HSE06 run on Fr₂NaAsBr₆ (#225) finished: lattice parameter a = 11.25 Å, mass per unit volume = 4.769 g cm⁻³, mean nearest-neighbour distance = 2.950 Å, minimum nearest-neighbour distance = 2.651 Å
r2SCAN0 run on Y₃Sc₂In₂N₇ (#160), neutral Hᵢ center, calculated in a cell of 42 atoms finished: calculated energy gap between occupied and unoccupied states = 0.000 eV
r2SCAN+rVV10 run on Mo₃Ru₂Ni (#187) finished: average DOS within approximately ±0.2 eV of the Fermi level = 0.802 states/eV per atom
r2SCAN run on (10-10)-oriented Mg₃IrGa₃Ge₂ surface (#189), 11.8 Å thick film finished: mean nearest-neighbour distance = 2.602 Å, slab thickness between the outermost nuclei = 10.22 Å, minimum nearest-neighbour distance = 2.525 Å
optPBE-vdW run on Sn3Ge6Si (Cm), C substituting for Ge (site 2 of 6), 1 in 18 finished: substitutional energy = 2.31 eV
rigid-ion Morse (force field) run on Ba2SrCaTi4O12 (I4mm) (remark: doubtful) finished: Θ_D (elastic) = 592.1 K
HSE06 run on (10-10)-oriented PbSnSSe surface (#166), 4.8 Å thick film (remark: doubtful: a label or description may not fit the structure that was computed) finished: calculated smallest valence-to-conduction band gap at the same k-point = 1.178 eV
MN15 run on tellurium dioxide (TeO₂) (#15), Fe_Te center, 1 of 8 replaced finished: calculated max. energy gap near E_F = 3.178 eV, calculated energy gap between occupied and unoccupied states = 3.178 eV, total magnetic moment per cell = 4 μB, maximum atom-resolved spin moment = 3.543 μB; vs experimental value: undoped TeO2 (amorphous): optical gap = 3.79 eV (bulk glass)
r2SCAN run on (100)-oriented Ba₆Au₂Al surface (#69), 11.4 Å thick film finished: electron work function = 2.44 eV
PBEsol run on thortveitite-type scandium pyrogermanate (#12), Pb_Sc center, 25% Pb substitution finished: calculated max. energy gap near E_F = 2.590 eV, calculated energy gap between occupied and unoccupied states = 0.000 eV
HISS run on (11-20)-oriented SrCaCu₂P₂ surface (#164), 8.0 Å thick film (remark: doubtful: this k-mesh is coarse for a metal) finished: CBM depth below vacuum = 2.26 eV
r2SCAN run on HfTiNi₂ (#11) finished: average volume per atom = 14.8 A^3/atom